Computed values

PET-MAD-S 1.6 (machine-learned potential) gives Ag2Ga3Y2 (C2/m) a Voigt–Reuss–Hill shear modulus of 42.37 GPa, a Hill Young's modulus E_H of 107.9 GPa, an isotropic Poisson ratio (VRH) of 0.273, a longitudinal wave speed c_L in a polycrystal of 4.368 km/s, a polycrystalline transverse sound velocity of 2.441 km/s and a Debye characteristic temperature from elastic data of 297.5 K. r2SCAN+D3(BJ) predicts that a substitutional cadmium impurity at the indium site (next to 4 As) in As3In5S3 (Pm) (1 in 15) (remark: doubtful: the moment doesn't fit the electron count, so bands are partly filled on this k-mesh) has a net spin magnetisation per cell of 0.505 Bohr magnetons and a max. atomic spin moment m_s of 0.068 Bohr magnetons. DFT-PBEsol gives IrPdTe3 (Cmc21) a cell volume per atom of 22.8 Å³ per atom. optB88-vdW predicts that Ni2CuIn (I4/mmm) has a cell volume per atom of 13.6 Å³ per atom. SCAN+rVV10 predicts that a sheet of SiSe2 (P-4m2) (3 layers) has an average electron effective mass of 0.25 mₑ. PET-MAD-S 1.6 (machine-learned potential) predicts that Zr2SSe3 (P-1) (remark: doubtful: it includes the strain energy of another functional's geometry) has a ΔH_f of -1.63 eV/atom. r2SCAN+D4 gives a neutral vacant cadmium site in a sheet of CdI2 (36-atom cell, I-rich) (remark: doubtful: it includes the strain energy of another functional's geometry) a formation energy of 1.35 eV. optB86b-vdW predicts that a neutral vacant silicon site in Nb2PtSi2 (P4/mbm) (30-atom cell) has an electronic DOS in a window of about ±0.4 eV centered on the Fermi energy of 0.575 states/eV per atom. optB86b-vdW gives AlTe4Zn2 (P-42m) an electronic DOS in a window of about ±0.4 eV centered on the Fermi energy of 0.551 states/eV per atom. DFT-HSE06 gives the neutral boron interstitial in NOTi6 (P-31c) (64-atom cell) an electronic DOS in a window of about ±0.4 eV centered on the Fermi energy of 0.372 states/eV per atom. DFT-PBEsol predicts that a (100)-cut slab of AuCu2In4 (about 11 Å thick (on the ordered crystal's own axes)) has a work function Φ of 4.24 eV. DFT-r2SCAN predicts that CoIn12Ni3 (Amm2) has an average distance from Ni to its 9 nearest neighbors of 2.703 Å.